Computed values

Q: What does binary-encounter-Bethe (BEB) theory on G0W0 levels//ωB97X-D3(BJ) give for gaseous CaCl (name: calcium monochloride) (remark: not checked against measurements)?
A: The total electron-impact ionization cross section at 50 eV is 8.62 Å², the total electron-impact ionization cross section at 70 eV is 8.18 Å², the total electron-impact ionization cross section at 100 eV is 7.30 Å², the total electron-impact ionization cross section at 200 eV is 5.15 Å², the total electron-impact ionization cross section at 500 eV is 2.77 Å² and the total electron-impact ionization cross section at 1000 eV is 1.62 Å².

Task: estimate the r2SCAN+rVV10 on rescaled r2SCAN geometries result for S bound to the Ta vacancy in tantalum mononitride [P-6m2, no. 187] (sulfur with 2 N in its first coordination shell) (remark: not checked against measurements; the small cell strains the interstitial, raising its energy).
Answer: binding energy E_b between the vacancy and the S interstitial (zero-point vibrations omitted, positive if binding is favourable) 4.18 eV and S–vacancy binding energy (relative to interstitial S, positive for attraction, with r2SCAN ZPE correction) 4.22 eV

Task: estimate the HSE06 + one-dimensional multiphonon theory result for a tin–carbon defect pair (Sn_Si–C_i) in silicon (spin magnetic moments of 0 and 1 μB in charge states 0 and -1, respectively) (remark: such values missed their lab check badly, and real capture can be far faster).
Answer: direct nonradiative multiphonon electron capture cross section at T = 300 K, initial charge state 0 3.4e-14 cm², direct nonradiative multiphonon electron capture cross section at T = 150 K, initial charge state 0 6.2e-14 cm², direct nonradiative multiphonon electron capture cross section at T = 450 K, initial charge state 0 2.3e-14 cm², C_n (300 K, direct multiphonon capture, defect charge q = 0 before capture) 7e-07 cm³/s and local Arrhenius activation energy of the electron-capture cross-section σ_n at about 300 K, trap charge 0 before capture -0.02 eV

Task: estimate the r2SCAN ΔSCF on r2SCAN+rVV10 geometries result for a C atom (bonded to O and 2 C; one of 2 alike) of intact adsorbed 2,2,6,6-tetramethyl-3,5-heptanedione (enol) on amorphous Al2O3 with 7.2 OH per nm² (coverage 0.45 per nm²) (remark: not checked against measurements; one small patch, and a learned potential made the glass; the surface is metastable, as it has a lower form).
Answer: initial-state part of the C 1s shift (relative to C bonded to O and 2 C in gaseous Hthd, a mean over 2 such atoms) 1.27 eV

Q: What does r2SCAN+rVV10 give for the etch step (*O)3Si(OH) + HF(g) + H2O(g) → (*O)3SiF + H2O(g) + H2O(g) (HF replacing OH, with H2O as the proton's relay) on a-SiO2 with a free-OH surface coverage of 1.4 groups/nm² (scission of the 1.62 Å bond at the Si with starting Si-O bonds of 1.62, 1.63, 1.65 and 1.66 Å, in-plane cell area 1.45 nm²) (remark: one patch of a glass that a learned potential made; one site of one small amorphous model; the surface is metastable, as it has a lower form)?
A: The E_HOMO − E_vac of the slab before reaction is -8.00 eV, the energy of the lowest unoccupied state of the initial slab, referenced to vacuum is -2.21 eV, the vacuum-referenced energy of the slab's highest occupied state after reaction and desorption of any volatile product is -8.06 eV and the vacuum-referenced energy of the slab's lowest unoccupied state after reaction and desorption of any volatile product is -2.28 eV.

Task: estimate the HISS result for interstitial N in wurtzite AlN [P63mc] (net spin 1 μB at charge -2 and 0 μB at charge -3) (remark: one charge is never the lowest (negative U)).
Answer: offset ΔQ of the potential energy curve minima for charge states -2 and -3 2.12 amu^½ Å and largest shift in atomic position between the relaxed -2 and -3 charge states 0.34 Å

Q: What does r2SCAN+rVV10 give for SiHCl3 adsorbed on fluorinated bixbyite Y2O3(111), with 3.1 bridging F per nm² (coverage 0.52 per nm², intact) (remark: at best metastable, as a reacted form is lower in r2SCAN+rVV10)?
A: The sum of the net atomic Bader charges over the adsorbate is -0.03 e and the E_vac(after adsorption) − E_vac(before adsorption) is 0.45 eV.

Q: What does rev-vdW-DF2 give for Zr_S defect in a free-standing 2H-WS2 monolayer (remark: not checked against measurements)?
A: The ΔH_f (q = 0) from hcp Zr and α-S is 2.79 eV.

Task: estimate the HSE06 on r2SCAN geometries result for an O atom (bonded to 3 Ga at 1.85 to 1.94 Å) in amorphous 1:4:1 indium-gallium-zinc oxide (quenched sample no. 5, free of defects) (remark: such values missed their lab check; a learned potential made the glass).
Answer: ¹⁷O quadrupole coupling C_Q (eQV_zz/h) 4.23 MHz

Task: estimate the PBEsol on r2SCAN geometries result for zirconium at an interstitial site (Zr_i) in tungsten mononitride [Pm-3m, no. 221] (remark: not checked against measurements).
Answer: solution energy of Zr relative to bulk Zr -1.61 eV

Q: What does hybrid DFT (HSE06) give for an oxygen–scandium defect pair (O_C–Sc_Si) in 4H-silicon carbide (4H polytype, charge 0, spin 1/2, on the hexagonal site of C and the quasi-cubic site of Si, about C1 symmetry, nucleus: Si with 4 C at 1.87 to 1.89 Å, 2.93 Å from the atom with the most spin)?
A: The local spin population from Voronoi analysis is 0.028 electrons, the local s-channel spin population (PAW-sphere projection) is 0.004 electrons, the integrated p spin density inside the atomic PAW sphere is 0.006 electrons and the atomic d spin population ρ_d (PAW sphere) is 0.006 electrons.

Q: What does PBEsol ΔSCF on HSE06 geometries give for an O atom (bonded to 3 Al at 1.77 to 1.80 Å; 2.2 Å from the defect's centre; 2.7 Å into the amorphous Al2O3 from the interface) at an O vacancy (charge +2; 1.7 Å into the amorphous Al2O3 from the interface) in a stack of cation-terminated In0.5Ga0.5As(001)/Al2O3 heterostructure (remark: atoms' shifts narrowly missed their lab check; one small model of the interface; the alloy is an ordered stand-in)?
A: The O 1s CLS vs. the same atom with the defect absent is 1.81 eV, the initial-state O 1s binding energy shift relative to the same atom in the defect-free structure is 1.77 eV and the core-hole screening contribution to the O 1s shift with respect to the same atom in the absence of the defect is 0.04 eV.

Q: What does RPBE give for Ru_Al substitutional defect at the coincidence-site interface of RuAl(110) and cubic (3C) SiC(111) with Si termination (1 antisite/1.64 nm², 13:20 surface-cell match, twist angle 16.1°, strain in SiC of 0.8% and -1.3%) (remark: the same calculation in r2SCAN missed its lab check; an idealized interface, with no sites tried inside the SiC; includes a transfer of charge that parted faces wouldn't have)?
A: The change in work of separation per antisite atom from the Rice–Wang model, antisite on the SiC fracture surface, negative for embrittlement is 1.69 eV.

Task: estimate the hybrid DFT (HSE06) result for molybdenum at an interstitial site (Mo_i) in ordered Ga0.75Al0.25P [P-43m, no. 215] (ordered alloy) (remark: a lower state may be missing; a further charge may be stable; this method missed its lab check).
Answer: most positive stable charge state 2 e and minimum stable charge state 0.00 e

Task: estimate the r2SCAN+rVV10 result for wz-GaN:Li,Si with 2.08% Li and 4.17% Si as percentages of all cation sites (σ = 0, Ga45Si2LiN48 SQS (one configuration), homogeneous P reversal, wurtzite → h-BN-like → inverted wurtzite) (remark: this method missed its lab check; real films switch at far lower fields).
Answer: E_c (intrinsic, max. path slope, forward) 40.7 MV/cm and theoretical intrinsic coercivity from the steepest slope of the polarization-reversal path, backward 40.8 MV/cm

Q: What does DFT-PBEsol give for helium at an interstitial site (He_i) in indium(III) phosphide (at the global minimum of its migration energy profile) (remark: a rival form or path lies close; the same calculation in r2SCAN missed its lab check)?
A: The defect relaxation volume for q = 0 is 3.8 Å3.

Q: What does RPBE give for Cl diffusion along the Σ19 (116)[1-10] symmetric tilt grain boundary in bcc Mo (remark: the same calculation in r2SCAN missed its lab check)?
A: The migration activation energy E_m of interstitial(cy) Cl parallel to [1-10] is 1.18 eV and the migration activation energy E_m of interstitial(cy) Cl parallel to [33-1] is 2.98 eV.

Q: What does DFT (r2SCAN) give for an O atom (bonded to 4 In at 2.09 to 2.36 Å) in amorphous 3:2:1 indium-gallium-zinc oxide (quenched sample no. 5, free of defects) (remark: such values missed their lab check; a learned potential made the glass)?
A: The ¹⁷O quadrupole coupling C_Q (eQV_zz/h) is 1.31 MHz and the asymmetry parameter η of the electric field gradient tensor is 0.57.

Q: What does r2SCAN+rVV10 on rescaled rev-vdW-DF2 geometries give for substitutional Zr at the Mo site 1.2 Å below the Si-terminated (10-11) surface of hexagonal MoSi2 (remark: the same calculation in rev-vdW-DF2 missed its lab check on pure metals)?
A: The substitution energy E_sub (Zr on the Mo site, elemental solid reference states) is -0.46 eV and the seg. energy (ref. like site at depth 4.6 Å, negative favors this site) is -0.77 eV.

Task: estimate the DFT-PBEsol result for tungsten carbide [P-6m2, no. 187] (structure type WC, [0001] tensile test at a constant 4 GPa confining pressure, otherwise relaxed, stress and strain zeroed after hydrostatic loading) (remark: not checked against measurements; in r2SCAN an instability sets in before the peak).
Answer: tensile σ_ideal (first true-stress peak) 113.2 GPa and engineering tensile strain at peak stress 30 %

Q: What does DFT-PBEsol give for the band of the antisymmetric N-H stretch of NH2 bonded to two Ru (one mode per cell) at the reacting site before the step NH2* → NH* + H* (earlier: NH2 is adsorbed alone) on bare Ru(0001) surface (1.0 nm² supercell) (remark: not checked against measurements)?
A: The out-of-plane IR intensity per cell is 0.0 km/mol.

Task: estimate the B3LYP-D4/C-PCM result for the third transition state in the aqueous cleavage of the Si-Si bond of SiF3-Si(OH)3 (a cluster model of silicon) by HF (3 further explicit waters, etchant at 1 mol/L, associative path; at this point: H transfer).
Answer: silicon–silicon separation along the bond to the leaving group 4.268 Å and imaginary frequency magnitude 527 1/cm

Task: estimate the transition-state theory on rev-vdW-DF2//r2SCAN+rVV10 result for the ligand transfer F* + SiCl4 → Cl* + SiFCl3, which hands Cl to a top Al atom (originally bonded to 5 F; already with 1 Cl in place of as many F) on five-coordinate site of α-AlF3(01-12) (surface unit cell of 1.92 nm²) (remark: r2SCAN+rVV10 missed its lab check on barriers; other bonds change too; the barrier may be largely the molecule's release from another site).
Answer: log10 of the rate per vacant site in s⁻¹ for barrier crossing from the gas phase, 1 Torr and 150 °C -1.7, log10 of the rate per vacant site in s⁻¹ for barrier crossing from the gas phase, 1 Torr and 250 °C -1.3, log10 of the rate per vacant site in s⁻¹ for barrier crossing from the gas phase, 1 Torr and 350 °C -1.0, log10 of the first-order rate constant in s⁻¹ for reaction of the adsorbed reactant at 150 °C 4.4, log10 of the first-order rate constant in s⁻¹ for reaction of the adsorbed reactant at 250 °C 5.8 and log10 of the first-order rate constant in s⁻¹ for reaction of the adsorbed reactant at 350 °C 6.7

Q: What does BEEF-vdW on rev-vdW-DF2 geometries give for an ordered monolayer of the thiol C6HF5S (R-SH → RS* + ½ H2, R = pentafluorophenyl) on pristine W(110) (remark: not checked against measurements; a small difference, which magnifies errors; at one density or more, a packing with broken molecules is lower, so the layer may not last)?
A: The ΔE per added molecule (2.83 → 3.54 molecules/nm², ΔE < 0 favorable) is -2.8 eV and the ΔE per added molecule (3.54 → 4.04 molecules/nm², ΔE < 0 favorable) is -1.8 eV.

Task: estimate the DFT (r2SCAN) result for Ir solute in niobium metal [Im-3m, no. 229] (remark: this method missed its lab check on differences between solutes).
Answer: equilibrium activation energy for diffusion by the vacancy mechanism, relative to its most stable site 4.52 eV

Q: What does binary-encounter-Bethe (BEB) theory on G0W0 levels//ωB97X-D3(BJ) give for gaseous Zr(NMe2) (name: (dimethylamido)zirconium) (remark: not checked against measurements; a ground state's spin is unsure)?
A: The maximum total electron ionization cross section σ_max is 16.0 Å² and the incident electron energy at maximum ionization cross section is 58 eV.

Q: What does r2SCAN+rVV10 give for the etch step (*Ge)(*GeH)GeI2 + I(g) → (*GeH)GeI3 + *Ge• (I• breaking the Ge-Ge back bond; once the site has reacted with 1 HI) on Ge(110) with one H on each top Ge atom (surface unit cell of 1.36 nm²) (remark: not checked against measurements; without the halogen atom's spin-orbit coupling)?
A: The ΔE from the separated reactants to the product is -2.10 eV.

Q: What does HSE06 on r2SCAN geometries give for an O atom (neighbours Ga at 1.85 Å (which has 5 O), In at 2.17 Å (6 O), In at 2.23 Å (7 O), Zn at 2.46 Å (5 O); 2.44 Å from the defect) at interstitial H (charge -1; as H on metal; nearest metals Zn at 1.6 Å, In at 1.9 Å, Ga at 2.8 Å, In at 2.9 Å and Ga at 3.0 Å) in amorphous 4:1:1 indium-gallium-zinc oxide (remark: such values missed their lab check; a learned potential made the glass; usually not the lowest form at this charge; includes a lasting rearrangement of the glass)?
A: The ¹⁷O quadrupole coupling C_Q (eQV_zz/h) is 3.85 MHz and the asymmetry parameter η of the electric field gradient tensor is 0.10.

Task: estimate the r2SCAN + harmonic transition-state theory result for a host O atom near the interface of SiO2 on Si(110) (0.6 Å into the amorphous SiO2 from interface 2, total charge +1, reaction: H in a bond of the channel → H on the interface's O) (remark: one path at one site in one model; may include a change elsewhere in the stack; only H's modes are counted; no tunnelling; not checked against measurements).
Answer: forward H/D kinetic isotope effect at 125 °C 2.3, forward H/D kinetic isotope effect at 400 °C 1.8, KIE (k_H/k_D) of the reverse reaction at 125 °C 4.8 and KIE (k_H/k_D) of the reverse reaction at 400 °C 2.6

Q: What does r2SCAN on r2SCAN+rVV10 geometries give for the reaction B-N + H2S → B-SH + H-N of one molecule with one B-N bond in amorphous sp²-bonded BN (at one 1.51 Å bond picked as typical, with the attacked B bonded to 3 N, and the leaving N to 3 B at angles of 102° and 125° to the bond) (remark: barely checked against measurements; the glass is a bond-switching model; probably about 0.2 eV too low, to judge by coupled cluster on molecules; the highest of 3 saddles; a higher saddle may lie on the way)?
A: The energy of the transition state with respect to the separated reactants (free molecule and glass) is 3.31 eV and the activation barrier ΔE‡ referenced to the molecule's most stable precursor state at the bond is 3.03 eV.

Task: estimate the ωB97M-V//ωB97X-D3(BJ) result for the gas-phase dissociation Ge(OH)(iPr-amd)⁺ → Ge(iPr-amd) + OH⁺ (iPr-amd: N,N'-diisopropylacetamidinato) (remark: not checked against measurements).
Answer: reaction energy for dissociation at 0 K 9.79 eV

Q: What does HSE06 on r2SCAN geometries give for a Ga atom (bonded to 5 O at 1.81 to 2.07 Å) in amorphous 10:1:1 indium-gallium-zinc oxide (quenched sample no. 5, free of defects) (remark: such values missed their lab check; a learned potential made the glass)?
A: The quadrupole interaction constant C_Q of the ⁷¹Ga nucleus is -17.5 MHz.